DFT results

| crystal | symmetry | case | expt. | method | remark | result |
|---|---|---|---|---|---|---|
| Al5Ga2BAs8 | Fmm2 | V_As^{0} center (site 2 of 4), simulation box of 32 atoms | - | PBEsol | - | largest local spin magnetic moment μ_spin 0.090 μB |
| BiSc4Te2Se | P2/m | - | - | SCAN+rVV10 | - | electronic DOS in a window of about ±0.4 eV centered on the Fermi energy 0.563 states/eV per atom |
| WTaS2Se2 | R3m | Te_Se center (next to 3 W), site fraction 1/8 | - | rVV10 | - | substitution energy E_sub 0.79 eV |
| (100) ZnPt5Sc2 surface | Pbam | 8.3 Å thick | - | WC | - | electronic DOS in a window of about ±0.2 eV centered on the Fermi energy 0.363 states/eV per atom |
| (11-20) InCdSbS surface | R3m | 6.6 Å thick | - | HSE06 | - | VBM depth below vacuum 5.49 eV |
| Al5V4 | I4/mmm | - | - | PBEsol+SOC | - | electronic DOS in a window of about ±0.4 eV centered on the Fermi energy 0.720 states/eV per atom |
| GaNiCoHf | F-43m | Hg_Ga center, site fraction 1/8 | - | TM | doubtful: it includes the strain energy of another functional's geometry | substitution energy E_sub 1.40 eV |
| (11-20) PbTe surface | P6_3/mmc | 9.0 Å thick | bulk PbTe (phase not stated): band gap = 0.3 eV (300 K, direct, at L point) | HSE06 | - | computed bandgap energy 1.10 eV |